Computed values

According to LDA (VWN), Mg2TiSiO6 (R3, #146) has a calculated electronic band gap of 3.31 eV.
At the PBE level, ordered Hf0.25Zr0.75O2 (P-4m2, #115) ((001) plane strained biaxially by +1.5%, remaining dimensions unchanged) shows a calculated electronic band gap of 3.86 eV.
Experiment gives BiOBr (P4/nmm) a band gap of 2.63 eV (undoped, solvothermal microspheres). According to HSE03, tetragonal BiOBr (P4/nmm) (+1.5% uniaxial strain along [100]) has a calculated electronic band gap of 2.77 eV.
As measured, ZnGa2Se4 (I-4) has a band gap of 2.2 eV (defect chalcopyrite, 298 K, approximate). At the HSE06@PBE level, defect chalcopyrite ZnGa2Se4 (I-4, #82) shows a calculated electronic band gap of 2.40 eV.
According to PBEsol, rutile CrO2 (P4_2/mnm, #136) (uniaxially strained by +1% along [001]) has a calculated electronic band gap of 0.00 eV.
According to PBE0@PBE, tetragonal BaO2 (shear strain of +1.8% between the [001] and [100] directions) has a calculated electronic band gap of 4.75 eV.
According to HSE06@PBE, AlB2N3 (Cm, #8) (shear strain of +1.2% between the [010] and [100] directions) has a calculated electronic band gap of 3.99 eV.
At the WC level, HfZrNb2O8 (P-4m2, #115) ((001) plane strained biaxially by +3%, remaining dimensions unchanged) shows a calculated electronic band gap of 0.00 eV.
At the LDA level, TiTa5Al2C4 (P3m1, #156) (uniaxially strained by -2.4% along [11-20]) shows a calculated electronic band gap of 0.00 eV.
According to PW91, tetrataenite (NiFe) (at 20 GPa) has a calculated electronic band gap of 0.00 eV.
According to PBE, Hf4Si3Ge (Cmmm) has a calculated electronic band gap of 0.00 eV.
According to GW (G₀W₀@PBE), ordered Ge0.5Si0.5O2 (F-43m, #216) has a calculated electronic band gap of 7.84 eV.
At the HSEsol level, InNbO4 (Cmmm, #65) shows a calculated electronic band gap of 3.50 eV.
At the PBEsol level, InFeO3 (R-3c, #167) (lattice fixed to that of InAlO3) shows a calculated electronic band gap of 0.00 eV.
According to revPBE, Li2NF (P-6m2) (at 10 GPa) has a calculated electronic band gap of 0.00 eV.
According to LDA, Ge4SSe2Te (Pm) (+1.5% biaxial strain in the (001) plane) has a calculated electronic band gap of 0.78 eV.